First-principles data

HSE06//r2SCAN+rVV10 predicts that the removal of one surface atom as AlF3(g) on hydroxylated α-Al2O3(1-102), with 4.1 terminal OH and 4.1 bridging OH per nm², after replacing 8.2 OH per nm² by F (cell area 1.22 nm²) (remark: not checked against measurements; a rebuilt layer, which a real surface needn't reach; an upper bound; the starting surface has a lower form) has a removal energy (at the easiest site found, with any ligands taken from the surface) of 4.55 eV.